Simulation summary

Rb₃TlCl₄ in No. 139
functional: PBEsol
lowest zone-centre optic mode frequency (negative when imaginary): 21.48 cm-1
average high-frequency dielectric constant: 2.882
mean long-wavelength refractive index: 1.698
Δn (n_e − n_o): -0.029

Ti2Sn2Te3SSe4 in P1, +1.2% shear strain between [010] and [001]
functional: SevenNet-l3i5 (machine-learned potential)
lowest zone-centre optic mode frequency (negative when imaginary): 18.22 cm-1

Ni3SnN in Pm-3m
functional: HSE06
lowest zone-centre optic mode frequency (negative when imaginary): 67.36 cm-1

KYSSe in R3m
functional: r2SCAN
lowest zone-centre optic mode frequency (negative when imaginary): 104.6 cm-1